According to MACE-MPA-0 (machine-learned potential), monoclinic ZrSn3Te4S4 (P2/m, no. 10) (remark: doubtful: it includes the strain energy of another functional's geometry) has an energy of mixing from ZrSn3S8 and ZrSn3Te8 in the P2/m structure of 24.40 meV/atom.
At the rev-vdW-DF2 level, monoclinic ZrSn3Te7S (Pm, no. 6) (remark: doubtful: the cell and its end members may not have kept one structure) shows an energy of mixing from ZrSn3S8 and ZrSn3Te8 in the P2/m structure of 7.109 meV/atom.